C5 Hf2 Zr3(100) surface [No. 12], 14.2 Å slab
functional: HSE
density of states within about 0.2 eV of the Fermi energy: 0.287 states/eV per atom

Ag1 Au1 Sb1 [No. 216]
functional: r²SCAN
E_form: -0.01 eV atom⁻¹

Bi2 Ca1 O4(001) surface [No. 12], 12.2 Å slab
functional: GGA-PBEsol
calculated minimum vertical band gap: 2.207 eV

YSc4N5 [I4/m]
functional: MS2
remark: doubtful
electron band mass: 0.22 m_0

GeSi7C7Sn [Cm], neutral Sn-on-Si antisite (site 2 of 7), 48-atom cell, from the pure elements
functional: PET-OMat-S (machine-learned potential)
ΔE_f: 2.64 eV

Co4 In1 Mn1 [No. 216], neutral Co on the Mn site (CoMn), supercell of 24 atoms
functional: HSE
density of states within about 0.4 eV of the Fermi energy: 0.324 states/eV per atom
spin polarisation in the vicinity of the Fermi level: -21.75 %
net spin magnetization integrated over the cell: 43.84 μB
largest single-site spin moment (m_max): 4.146 μB

Sc2Mn2PbSi [Imma]
functional: GGA-PBEsol
energy relative to the composition-weighted average of ScMnPb and ScMnSi in their P4/nmm forms: 64.35 meV atom⁻¹
Poisson's ratio (Voigt–Reuss–Hill average): 0.299
longitudinal sound speed in the polycrystalline material: 4.967 km/s
polycrystalline transverse sound velocity: 2.659 km/s
Debye temperature from elastic wave velocities: 339.7 K

Ga1 Pd1 Ru1 Zn1(110) surface [No. 216], 6.4 Å slab
functional: HSE
calculated bandgap energy: 0.00 eV

Ba1 Mg1 S2(100) surface [No. 62], 3.6 Å slab
functional: r²SCAN
VBM depth below vacuum: 4.86 eV

VMo3 [Immm], (010) surface, 4.4 Å film
functional: HSE
density of states within about 0.2 eV of the Fermi energy: 0.921 states/eV per atom

wurtz-stannite Cu2MnSiSe4, substitutional Pd impurity at the Cu site (PdCu), 1 in every 8 substituted
functional: mBJ
remark: doubtful
calculated maximum gap around the Fermi energy: 0.674 eV

Au6 Cu1 In2(001) surface [No. 136], 8.0 Å slab
functional: GGA-PBEsol
work function φ: 4.67 eV